DFT results

DyNi4As2 in P42/mnm by r2SCAN meta-GGA => electron–phonon mass-enhancement parameter λ 0.26, relative contribution of the three lowest phonon branches to λ 11 %, SC transition temperature with 4f magnetism ignored 0.00 K, superconducting critical temperature Tc in anisotropic theory with 4f magnetism ignored 0.00 K, Sommerfeld constant γ including the electron-phonon factor (1 + λ) 13 mJ/(K² mol of formula units), total density of states at EF (spin up + spin down) 0.63 per eV per atom
SrMg₂Cu₂Ge₂ in R-3m, #166 by r2SCAN meta-GGA => electron–phonon mass-enhancement parameter λ 0.23, relative contribution of the three lowest phonon branches to λ 22 %, superconducting transition temperature 0.00 K, superconducting critical temperature Tc (anisotropic calculation) 0.00 K, Sommerfeld constant γ including the electron-phonon factor (1 + λ) 4.4 mJ/(K² mol of formula units), total density of states at EF (spin up + spin down) 0.22 per eV per atom
LaIrAs in I4₁md, #109 by r2SCAN meta-GGA => electron–phonon mass-enhancement parameter λ 0.79, relative contribution of the three lowest phonon branches to λ 33 %, superconducting transition temperature 3.9 K, superconducting critical temperature Tc (anisotropic calculation) 3.9 K, McMillan Tc 4.1 K, Tc^AD 4.3 K [measured: electron–phonon coupling constant 0.58, superconducting temperature 3.1 K]
LaAlSi2 in P-3m1 by r2SCAN meta-GGA => electron–phonon mass-enhancement parameter λ 0.39, relative contribution of the three lowest phonon branches to λ 19 %, superconducting transition temperature 0.28 K, superconducting critical temperature Tc (anisotropic calculation) 0.48 K, McMillan Tc 0.35 K, Tc^AD 0.36 K
δ-Ni₂Al₃ by r2SCAN meta-GGA => electron–phonon mass-enhancement parameter λ 0.13, relative contribution of the three lowest phonon branches to λ 24 %, superconducting transition temperature 0.00 K, superconducting critical temperature Tc (anisotropic calculation) 0.00 K, Sommerfeld constant γ including the electron-phonon factor (1 + λ) 3.2 mJ/(K² mol of formula units), total density of states at EF (spin up + spin down) 0.24 per eV per atom
Zr10Ga6C in P-31m by r2SCAN meta-GGA => electron–phonon mass-enhancement parameter λ 0.67, relative contribution of the three lowest phonon branches to λ 22 %, superconducting transition temperature 3.2 K, superconducting critical temperature Tc (anisotropic calculation) 4.1 K, McMillan Tc 3.6 K, Tc^AD 3.7 K
lithium superoxide in Immm, #71 by r2SCAN meta-GGA => electron–phonon mass-enhancement parameter λ 0.61, relative contribution of the three lowest phonon branches to λ 58 %, superconducting transition temperature 3.8 K, superconducting critical temperature Tc (anisotropic calculation) 13 K, McMillan Tc 4.1 K, Tc^AD 4.2 K
YNiB₄ in I4/mmm, #139 by r2SCAN meta-GGA => electron–phonon mass-enhancement parameter λ 0.27, relative contribution of the three lowest phonon branches to λ 4 %, superconducting transition temperature 0.00 K, superconducting critical temperature Tc (anisotropic calculation) 0.00 K, Sommerfeld constant γ including the electron-phonon factor (1 + λ) 4.9 mJ/(K² mol of formula units), total density of states at EF (spin up + spin down) 0.27 per eV per atom